loss of one Cl atom from adsorbed RhCl(PF3)2 to the Rh(211) surface, leaving Rh(PF3)2* and Cl*, at a CO precoverage of 7.3 per nm², slab area 1.78 × 10⁻¹⁴ cm² per cell; r²SCAN+rVV10//rev-vdW-DF2 (remark: the same calculation in rev-vdW-DF2 missed its lab check on clean surfaces' barriers; the slab's lower magnetic state isn't used; the clean surface's value is doubtful); E_TS(covered) − E_TS(clean), both relative to the gas phase: 1.09 eV
reaction HCl* → Cl* + H* on Ru/Si-terminated CsCl-type RuSi(110) precovered with 8.2 Cl per nm², slab area 0.97 × 10⁻¹⁴ cm² per cell; RPBE//rev-vdW-DF2 (remark: the layer has a lower arrangement that the search missed; the surface itself rearranges; the layer rearranges into a higher form than its reference, and a lower one may exist; the search may have missed a lower arrangement of the layer; it binds differently on the clean surface); E_TS(covered) − E_TS(clean), both relative to the gas phase: 0.84 eV
the reaction CH3CH(CH3)OH* → CH3CH(CH2)OH* + H* on Mo(110) precovered with 1.7 PhEt per nm², 1.75 nm² cell, PhEt: ethylbenzene; RPBE//rev-vdW-DF2 (remark: the search may have missed a lower arrangement of the layer; the clean surface's cell may differ in width); E_TS(covered) − E_TS(clean), both relative to the gas phase: 0.30 eV
reaction Ta(CH3)3Cl2* → Ta(CH3)2Cl2* + CH3* on Si-terminated TaSi2(10-12) whose surface already holds 6.5 CH3 per nm², slab area 1.53 × 10⁻¹⁴ cm² per cell; rev-vdW-DF2 (remark: this method missed its lab check on clean surfaces' barriers; the surface itself rearranges; the layer rearranges into a higher form than its reference, and a lower one may exist; it binds differently on the clean surface); E_TS(covered) − E_TS(clean), both relative to the gas phase: 1.77 eV
the reaction Ru(CH2CHCH2)2(cod)* → Ru(CH2CHCH2)2* + cod* on Ru(0001) precovered with 10.1 H per nm², 1.59 nm² cell, cod: 1,5-cyclooctadiene; RPBE//rev-vdW-DF2 (remark: the search may have missed a lower arrangement of the layer; DFT didn't follow the whole path; the clean surface's value is doubtful; it binds differently on the clean surface); E_TS(covered) − E_TS(clean), both relative to the gas phase: 0.32 eV
the reaction Ir(EtCp)(chd)* → Ir(cyclo[C(CHCH3)CHCHCHCH])(chd)* + H* on Ir(111) precovered with 3.7 NH per nm², 1.61 nm² cell, chd: 1,3-cyclohexadiene; r²SCAN+rVV10//rev-vdW-DF2 (remark: the same calculation in rev-vdW-DF2 missed its lab check on clean surfaces' barriers; the layer has a lower arrangement that the search missed; the search may have missed a lower arrangement of the layer; it binds differently on the clean surface); E_TS(covered) − E_TS(clean), both relative to the gas phase: 0.97 eV
AlH(CH3)2(ads) → Al(CH3)2(ads) + H(ads) on Al3Ti(110) (Al termination, I precoverage 6.4 nm⁻²), slab area 1.4 × 10⁻¹⁴ cm² per cell; rev-vdW-DF2 (remark: this method missed its lab check on clean surfaces' barriers; the layer has a lower arrangement that the search missed; the barrier may be far too high, as the path may not begin at the reactant's lowest pose; counts from the reactant's rearranged layer; the top may be too high, as its layer is in a higher form than the reactant's; it binds differently on the clean surface); E_TS(covered) − E_TS(clean), both relative to the gas phase: 0.47 eV
the reaction SiH2I2* → SiHI2* + H* on Co/Si-terminated CoSi(100) precovered with 8.5 Cl per nm², 1.17 nm² cell; optB88-vdW//rev-vdW-DF2 (remark: the same calculation in rev-vdW-DF2 missed its lab check on clean surfaces' barriers; the layer rearranges into a higher form than its reference, and a lower one may exist; it binds differently on the clean surface; the clean surface's value is doubtful); E_TS(covered) − E_TS(clean), both relative to the gas phase: 3.48 eV
reaction NbH3Cp2* → NbH2Cp2* + H* on Si-terminated NbSi2(10-12) precovered with 4.9 I per nm², slab area 2.05 × 10⁻¹⁴ cm² per cell; r²SCAN+rVV10//rev-vdW-DF2 (remark: the same calculation in rev-vdW-DF2 missed its lab check on clean surfaces' barriers; the surface itself rearranges; it binds differently on the clean surface); E_TS(covered) − E_TS(clean), both relative to the gas phase: 1.00 eV
the reaction SiCl4* → SiCl3* + Cl* on Si-terminated tetragonal MoSi2(112) precovered with 3.6 (Cp) per nm², 1.65 nm² cell; rev-vdW-DF2 (remark: this method missed its lab check on clean surfaces' barriers; the barrier may be too high, as the path starts above the reactants' lowest state; the layer rearranges into a higher form than its reference, and a lower one may exist; the search may have missed a lower arrangement of the layer; the saddle is mainly another motion than the bond's breaking; the clean surface's cell may differ in width); E_TS(covered) − E_TS(clean), both relative to the gas phase: 1.95 eV
elementary step WOF4* → WF4* + O* on the Si termination of tetragonal WSi2(112) at 6.4 nm⁻² Cl precoverage, slab area 1.24 × 10⁻¹⁴ cm² per cell; r²SCAN+rVV10//rev-vdW-DF2 (remark: the same calculation in rev-vdW-DF2 missed its lab check on clean surfaces' barriers; the layer has a lower arrangement that the search missed; the saddle has no imaginary mode on a rigid slab; the surface itself rearranges; may include a further rebuilding of the surface; it binds differently on the clean surface; the clean surface's value is doubtful); E_TS(covered) − E_TS(clean), both relative to the gas phase: 0.51 eV
SiH3N(CH3)2(ads) → SiH2N(CH3)2(ads) + H(ads) on Mo3Si(110) (Si termination, I precoverage 5.9 nm⁻²), slab area 1.35 × 10⁻¹⁴ cm² per cell; rev-vdW-DF2 (remark: this method missed its lab check on clean surfaces' barriers; the layer rearranges into a higher form than its reference, and a lower one may exist; getting through the layer probably has a higher barrier; it binds differently on the clean surface); E_TS(covered) − E_TS(clean), both relative to the gas phase: 2.69 eV
the reaction Si3H8* + Cl* → SiH3SiH2SiH2* + HCl* on Si-terminated IrSi(011) (axes b < a < c) precovered with 7.6 Cl per nm², 1.57 nm² cell; rev-vdW-DF2 (remark: this method missed its lab check on clean surfaces' barriers; the layer rearranges into a higher form than its reference, and a lower one may exist; it binds differently on the clean surface; the clean surface's value is doubtful); E_TS(covered) − E_TS(clean), both relative to the gas phase: 2.44 eV
reaction PtF6* → PtF5* + F* on Si-terminated PtSi(011) (axes b < a < c) precovered with 5.1 F per nm², slab area 1.58 × 10⁻¹⁴ cm² per cell; optB88-vdW//rev-vdW-DF2 (remark: the same calculation in rev-vdW-DF2 missed its lab check on clean surfaces' barriers; the barrier may be too high, as the path starts above the reactants' lowest state; the surface itself rearranges; the layer rearranges into a higher form than its reference, and a lower one may exist; a lower path, on which other bonds change too, may exist; further bonds break past the saddle); E_TS(covered) − E_TS(clean), both relative to the gas phase: 2.64 eV
reaction RhF6* → RhF5* + F* on Si-terminated MnP-type RhSi(011) (axes b < a < c) precovered with 12.6 H per nm², slab area 1.58 × 10⁻¹⁴ cm² per cell; optB88-vdW//rev-vdW-DF2 (remark: the same calculation in rev-vdW-DF2 missed its lab check on clean surfaces' barriers); E_TS(covered) − E_TS(clean), both relative to the gas phase: 1.14 eV
reaction Ni(Me-amd)2* → Ni(CH3NC(CH3)NCH2)(Me-amd)* + H* on Ni/Si-terminated NiSi(111) precovered with 2.6 Si per nm², 1.54 nm² cell, Me-amd: N,N'-dimethylacetamidinate; rev-vdW-DF2 (remark: this method missed its lab check on clean surfaces' barriers; the saddle has no imaginary mode on a rigid slab; DFT didn't follow the whole path; it binds differently on the clean surface); E_TS(covered) − E_TS(clean), both relative to the gas phase: 2.17 eV
reaction Ti(N(CH3)2)3(Cp)* → Ti(cyclo[CCHCHCHCH])(N(CH3)2)3* + H* on Si-terminated C54-TiSi2(111) precovered with 17.6 Ti per nm², slab area 1.82 × 10⁻¹⁴ cm² per cell; r²SCAN+rVV10//rev-vdW-DF2 (remark: the same calculation in rev-vdW-DF2 missed its lab check on clean surfaces' barriers; the program warned about an electronic state; the clean surface was searched harder than the layer; it binds differently on the clean surface); E_TS(covered) − E_TS(clean), both relative to the gas phase: -3.43 eV